Compound & Space group & Case & Method & Result \\
\hline
ScAl$_{2}$N$_{3}$ & Cmc2$_{1}$ & - & DD-RSH-CAM & calculated DD-RSH-CAM direct–fundamental gap difference E$_{g}$,dir − E$_{g}$ 0.00 eV \\
Na$_{8}$Be$_{6}$Si$_{41}$ & Pmm2 & - & DFT-r2SCAN & atomic volume 19.1 Å³ per atom \\
LiMnF$_{3}$ & Pnma & - & r²SCAN+U & K$_{0}$ 72 GPa \\
Al$_{3}$Ge$_{10}$P$_{3}$ & Pmm2 & (010) surface plane & r²SCAN+rVV10 & E$_{surf}$ 1.27 J/m2 \\
AlP & Iba2 & - & DFT-r2SCAN & net magnetic moment μ 0.00 Bohr magnetons per atom \\
KZnH$_{3}$ & Pnma & - & DFT-HSE06 & calculated bandgap 4.71 eV \\
CsBa2Br5 & Cmcm & - & DFT-HSE06 & net magnetic moment μ 0.00 Bohr magnetons per atom \\
TlInS$_{2}$-II & - & - & r²SCAN+rVV10 & K$_{0}$ 58 GPa \\
CrTaO$_{4}$ & P2/m & - & r²SCAN+U & atomic volume 11.8 Å³ per atom \\
NaPb$_{2}$LaSnSe$_{5}$ & P1 & - & Meep, on r²SCAN with the gap of HSE06 & 365 nm extinction ratio as a wire-grid polarizer 48.8 dB; wire-grid transmittance T at λ = 365 nm 59 % \\
ScNb$_{3}$Se$_{6}$ & P6$_{3}$22 & - & r²SCAN+rVV10 & volumetric mass density 6.26 g/cc; energy above the convex hull of competing phases -37 meV atom⁻¹; crystal binding energy relative to isolated atoms 5.39 eV per atom \\
Li$_{4}$In$_{7}$AlGe$_{4}$Sb$_{4}$ & R3m & gap: HSE06, wavelength: 365, period: 100, width: 30, height: 200 & r²SCAN+rVV10 with the gap of HSE06, with independent particles & film refractive index at 365 nm 4.05; film k at 365 nm 2.60 \\